DFT results

Si6C5Ge (space group P3m1, #156) by DFT-LDA (remark: doubtful: it includes the strain energy of another functional's geometry) → formation enthalpy -0.06 eV atom⁻¹
YNbFe4 (space group F-43m) by PET-OMat-S (machine-learned potential) → longitudinal sound velocity vl (polycrystalline) 4.849 km/s, polycrystalline transverse sound velocity 2.515 km/s, Debye temperature from elastic constants 343.8 K
Ba6ZrSnO2 (space group P4/mmm, #123), +3% uniaxial strain along [001] by DFT-LDA → mean atomic volume 31.3 A^3/atom
Ti6GaPb (space group P-6m2, #187), at 8 GPa by GGA-PBE (remark: doubtful) → density of states within about 0.2 eV of the Fermi energy 0.790 states/eV per atom
C11b Cr2Al, -1% uniaxial strain along [110] by CHGNet 0.3.0 (machine-learned potential) → energy relative to the unstrained structure 0.467 meV per atom, σ (uniaxial, tension positive) -1.137 GPa
Mg2ZrTiO6 (space group P4/mmm, #123), at 5 GPa by PBE0 → calculated band gap Eg 3.23 eV
MoTa2 (space group P-3m1) by GGA-PBEsol → theoretical density 15.08 g/cc, mean distance to the closest neighbouring atom 2.753 angstrom, lattice parameter along the a axis 4.514 angstrom, c-axis length 2.856 angstrom, average of the 8 shortest interatomic distances from the Mo site 2.779 angstrom
GeSiAs2Cl2 (space group Pmm2, #25) by DFT-LDA (remark: doubtful) → density of states within about 0.2 eV of the Fermi energy 0.443 states/eV per atom